| Formula | Space group | Case | Method | Remark | Result |
|---|---|---|---|---|---|
| Co7Si | Fm-3m | Al incorporated on the Si sublattice (Al_Si), 1 of 4 replaced | SevenNet-0 (machine-learned potential) | - | energy of substitution 0.05 eV |
| Ag2Al2S2TeSe | P1 | - | PBEsol | - | speed of sound (longitudinal, polycrystalline) 4.276 km/s; polycrystalline transverse sound velocity 2.000 km/s; Debye temperature from elastic constants 233.8 K |
| cupric sulfate (CuSO4) | P-42c | (101) slab, d_slab = 3.9 Å | HSEsol | - | highest spin moment of any atom 0.722 μ_B |
| Y3Au4Si4 | Immm | - | MACE-MPA-0 (machine-learned potential) | - | Hill shear modulus 45.20 GPa; VRH Young's modulus 117.7 GPa; Hill-averaged Poisson ratio 0.302 |
| WMoAl2 | P4mm | - | mBEEF | - | DOS within ~0.2 eV of E_F 0.438 states/eV per atom; Fermi-surface average of v_F 4.914 10⁵ m/s |
| rock salt gallium monotelluride | - | - | PBEsol | - | DOS within ~0.4 eV of E_F 0.399 states/eV per atom |
| Hf2NiC (110) | Cmcm | d_slab = 9.8 Å | PET-OMat-S (machine-learned potential) | - | γ_surf 2.30 J/m² |
| AuAlS2 (001) | C2/c | d_slab = 14.6 Å | r2SCAN | - | γ_surf 0.36 J/m² |
| Ca2Pd2In3 (110) | C2/m | d_slab = 8.0 Å | PBEsol | - | γ_surf 1.08 J/m² |
| Sn2Ge5C | Pm | neutral missing Sn atom (v_Sn) (next to 3 Ge and 1 Sn), 32-atom supercell | r2SCAN | - | average outward displacement of the defect's nearest neighbors -0.408 Å; maximum displacement of a host atom from its unrelaxed position 0.510 Å |
| RuPd7 | Fm-3m | neutral missing Ru atom (v_Ru), in the ruthenium-rich limit, using a cell of 32 atoms | HSE06 | doubtful: it includes the strain energy of another functional's geometry | formation energy E_f 0.14 eV |
| gallium monoselenide (GaSe) | P-6m2 | Pb incorporated on the Se sublattice (Pb_Se) (site 2 of 2), 1 of 16 replaced | HSE06 | - | computed E_gap (HOMO-LUMO) 0.000 eV |
| BaZnGe3 | I4mm | - | r2SCAN | - | average volume per atom 22.6 A^3/atom |
| Y3Ni2AuIn3 | P-62m | - | PET-OMat-S (machine-learned potential) | - | lowest zone-center optical phonon frequency (negative if imaginary) 74.48 cm-1 |
| CaY3Pt8 | P3m1 | Ni incorporated on the Pt sublattice (Ni_Pt) (site 2 of 4), 1 of 24 replaced | r2SCAN+rVV10 | - | energy of substitution 0.79 eV |
| LaAlSiO5 | C2/c | - | PBEsol+D3 | - | average volume per atom 11.3 A^3/atom |